- Nb_3 on unpassivated Ge(100) p(2×2) (buckled-dimer reconstruction), unreacted with the surface: r2SCAN+rVV10 (remark: this method missed its lab check; may include a change of the surface itself; an atom lies within the surface; the flat form isn't level) energy of the heaped or upright form relative to the flat-lying form 0.15 eV
- a 5-atom Bi cluster on bare TiC(100), unreacted with the surface: r2SCAN+rVV10 (remark: this method missed its lab check; a larger cell may hold a lower, longer shape) energy of the heaped or upright form relative to the flat-lying form 1.16 eV
- aluminum cluster (n = 4) on a monolayer MoTe<sub>2</sub> support, unreacted with the surface: r2SCAN+rVV10 (remark: this method missed its lab check) energy of the heaped or upright form relative to the flat-lying form 0.46 eV
- 6-atom zinc cluster on the bare (001) face of β-Mo<sub>2</sub>N, unreacted with the surface: DFT (PBEsol) (remark: the same calculation in r2SCAN+rVV10 missed its lab check) energy of the heaped or upright form relative to the flat-lying form 1.17 eV